bare TiN(100) surface, surface Ti atom (bonded to 5 N, and to Cl of the adsorbate; 0.1 Å below the adsorbate-free surface's top heavy atom; one of 3 alike) beside intact adsorbed SiHCl3, surface concentration Γ = 0.86 nm⁻² / r2SCAN ΔSCF on r2SCAN+rVV10 geometries (remark: its lab check passed, but had no case like this; at best metastable, as a reacted form is lower) / Ti 2p3/2 relative binding energy (substrate line set to zero): 0.00 eV / initial-state part of BE(Ti 2p3/2) − BE(substrate Ti 2p3/2): 0.08 eV / Ti 2p3/2 final-state shift vs. the substrate line: -0.08 eV
bare C54-TiSi2(001), surface Ti atom (bonded to 8 Si, and to Cl of the adsorbate; level with the adsorbate-free surface's top heavy atom; one of 2 alike) beside intact adsorbed SiHCl3, coverage 0.64 per nm² / r2SCAN ΔSCF on r2SCAN+rVV10 geometries (remark: its lab check passed, but had no case like this; the thin slab distorts; the surface is metastable, as it has a lower form; at best metastable, as a reacted form is lower) / Ti 2p3/2 relative binding energy (substrate line set to zero): 0.50 eV / initial-state part of BE(Ti 2p3/2) − BE(substrate Ti 2p3/2): 0.87 eV / Ti 2p3/2 final-state shift vs. the substrate line: -0.37 eV